Computed values

- CuAuGa2Te2Se2 (space group C2): the study of doping limits (r2SCAN+rVV10, against HSE06's band edges) n-type doping limit below the conduction-band bottom 0.74 eV, p-type doping limit above the valence-band top 0.00 eV
- olivine magnesium orthogermanate, (100) surface plane: r2SCAN ionization potential 5.93 eV
- Ba2(O2)F2 (space group C2/m), (111) surface plane: r2SCAN surface energy 0.40 J/m²
- LiIr4Al3 (space group I4/mmm), (112) surface: r2SCAN surface energy 2.65 J/m²